Calculated properties

Calculations on vacancy-ordered double perovskite cesium hexaiodohafnate with r²SCAN+rVV10 yield an average on-site IFC (Cs) of 15 N/m, an average on-site IFC (Hf) of 146 N/m and an average on-site IFC (I) of 54 N/m. Calculations on FeSb₂O₆ in P4₂/mnm with r²SCAN+U yield a pressure coefficient of the highest-frequency mode of 6.3 cm-1/GPa, a mode gamma of the highest-energy phonon of 1.59, a minimum of −∂ln ωi/∂ln V over modes with ωi ≥ 50 cm-1 of -5.7 and a bulk modulus of 194 GPa. Calculations on conduction electrons in cesium beryllium fluoride (CsBeF₃) in Pnma with HSE06 + SOC yield a Seebeck coefficient at 300 K and a carrier concentration of 1e+18 cm⁻³ of -409 uV/K, a Seebeck coefficient at 300 K and a carrier concentration of 1e+19 cm⁻³ of -218 uV/K and a Seebeck coefficient at 300 K and a carrier concentration of 1e+20 cm⁻³ of -72 uV/K. With r²SCAN+rVV10, we obtain for aluminum chromium sulfide (AlCrS₃) in Cmc2₁ (remark: without LO-TO splitting) a highest Γ-point phonon frequency of 508 cm-1. Calculations on palladium zinc phosphide (Pd₅ZnP) in P4/mmm with r2SCAN yield a Δa/a (%) per 1% ΔV/V of 0.31 and a relative change in cell parameter c (%) for a relative volume change of 1% of 0.37. With r²SCAN + SOC, we obtain for conduction electrons in ordered Sr₀.₇₅Ca₀.₂₅Se in P4/mmm a Seebeck coefficient at 600 K and a carrier concentration of 1e+18 cm⁻³ of -582 uV/K, a Seebeck coefficient at 600 K and a carrier concentration of 1e+19 cm⁻³ of -385 uV/K, a Seebeck coefficient at 600 K and a carrier concentration of 1e+20 cm⁻³ of -196 uV/K and a Seebeck coefficient at 600 K and a carrier concentration of 1e+21 cm⁻³ of -57 uV/K. With r2SCAN, we obtain for hexagonal bismuth orthophosphate in P3₁21 a static k value of 20.8. With r2SCAN, we obtain for SVPO in C2/m a Δa/a (%) per 1% ΔV/V of 0.56, an axial strain εb (%) at a volume strain of 1% of 0.11 and a relative change in cell parameter c (%) for a relative volume change of 1% of 0.32.